Simulation summary

formula, symmetry, functional, remark, total magnetic moment per atom [μ_B/atom], expt.
L10 NiCo, -, PBE, -, 1.18, "Co0.5Ni0.5 (alloy, Fm-3m): saturation moment per atom 1.14 μB"
Mn₂Rb₃Cl₈, Amm2, r2SCAN+U, the magnetic order is undecided, 0.69, -
IrCr₂B₂, Pnnm, r²SCAN, -, 0.00, -
ScNi4B2, I41/amd, r²SCAN, -, 0.00, -
MgSeO3, Pnma, r2SCAN+rVV10, -, 0.00, -
BeCu₂SiSe₄, Pmn2₁, r²SCAN, -, 0.00, -
Be₂PbGe₂O₇, Pmn2₁, r²SCAN, -, 0.00, -
NaBePO4, Cm, HSE06, -, 0.00, -
Cu₂Ir₄B₃, Amm2, PBE, -, 0.00, -
CeMgF6, R-3, r2SCAN+rVV10, -, 0.00, -
HoLuB₂O₆, P1̄, PBE, 4f moments left out, 0.00, -
Cu₃TlTe₂, C2/m, r²SCAN, -, 0.00, -
TlPt₂Y, P6₃/mmc, r²SCAN, -, 0.00, -
C₂N₂S₄, C2, r2SCAN+D4, -, 0.00, -
LuBi2O4I, P4/mmm, vdW-DF-cx, -, 0.00, -
UCuSr₂O₆, P2/m, r2SCAN+U, -, 0.00, -
Mn2FeO5(OH), P21, r2SCAN+U, -, 0.00, -
BaZn₂P₂O₈, R3̄, r²SCAN, -, 0.00, -
SnNa₂TeO₆, P3̄1c, r²SCAN, -, 0.00, -
BiAg₄Ce, F4̄3m, r²SCAN, -, 0.00, -
RuYCa₂O₆, P1, r²SCAN, -, 0.00, -
Fe₂TbH₂, I4̄, PBE, 4f moments left out, 0.66, -
Y4NiSn8, Pmm2, r²SCAN, -, 0.00, -
Ni₄LaB, P6/mmm, r²SCAN, -, 0.00, -
AlPt₂Sc, Fm3̄m, PBE, -, 0.00, -
CsLi2Br3, Cmc21, r2SCAN+rVV10, -, 0.00, -
NbFeCa₂O₆, P2₁/c, PBE, -, 0.00, -
PrLuO3, Cmcm, r²SCAN, 4f moments left out, 0.00, -
RbRh2NbO6, P6322, r2SCAN+rVV10, -, 0.00, -
NbFeO₄, P4̄2₁m, r2SCAN+U, -, 0.00, -
Ca2Fe2O5, Ima2, r2SCAN+rVV10, -, 0.00, -
KUF4, Pnma, r²SCAN, the magnetic order is undecided, 0.00, -